Q: What does r2SCAN ΔSCF on r2SCAN+rVV10 geometries give for an O atom (in C6H15O3Si; bonded to C and Si, and to Hf of the surface; O-C 1.49 Å, O-Si 1.70 Å, O-surface Hf 2.26 Å) of reacted Si(OEt)4 (split into C6H15O3Si (on Hf and O) and C2H5O (on Hf)) on clean (001)-oriented monoclinic HfO$_{2}$ surface (coverage 0.95 per nm²) (remark: not checked against measurements; the surface is metastable, as it has a lower form; other products may be lower)?
A: The O 1s core-electron binding energy shift (ΔCEBE) relative to O bonded to C and Si in the free TEOS molecule is 1.89 eV, the initial-state part of the O 1s shift (relative to O bonded to C and Si in gaseous Si(OEt)4) is 3.39 eV and the final-state (screening) part of the O 1s shift (relative to O bonded to C and Si in gaseous Si(OEt)4) is -1.50 eV.

Task: estimate the PBEsol result for the band of the O-H stretch of hydrogen-bonded OH bonded to Si (the lower in wavenumber of 2 such; one mode per cell) at the reacting site before the step O-H* + (O)2Hf(C5H5)(NMe2)* → (O)3Hf(C5H5)* + HNMe2 (earlier: HfCp(NMe2)3 binds at O-H and loses NMe2 as HNMe2, then the grafted group loses NMe2 as HNMe2 to another O-H) on amorphous SiO$_{2}$ surface with 4.1 OH groups per nm² (1.5 nm² cell) (remark: not checked against measurements; one small patch, and a learned potential made the glass).
Answer: infrared intensity I$_{⊥}$ (per cell, field perpendicular to the surface plane) 0.1 km/mol